[r²SCAN] wurtz-kesterite ZnAg₂SiS₄: density-of-states mass of the electrons = 0.23 mₑ, density-of-states mass of the holes = 1.09 mₑ, electrons' least distance to the next band, among the states near their edge = 1.00 eV, electron mass in the lightest direction = 0.21 mₑ, electron mass in the heaviest direction = 0.26 mₑ, distance from the electrons' edge to the other spin's = 0.00 eV
[r2SCAN, without spin-orbit coupling, at 300 K] PdCd₇Ag₁₆Si₈Se₂₄S₈ (No. 8): density-of-states mass of the electrons = 0.62 mₑ, density-of-states mass of the holes = 1.66 mₑ
[r²SCAN] w-boron nitride: density-of-states mass of the electrons = 0.67 mₑ, density-of-states mass of the holes = 1.49 mₑ, electron mass in the lightest direction = 0.30 mₑ, electron mass in the heaviest direction = 0.50 mₑ, distance from the electrons' edge to the other spin's = 0.00 eV, holes' least distance to the next band, among the states near their edge = 0.00 eV
[r2SCAN+rVV10, without spin-orbit coupling, at 300 K] As₁₇H₁₇S₂₃ (No. 1): density-of-states mass of the electrons = 3.19 mₑ, density-of-states mass of the holes = 3.73 mₑ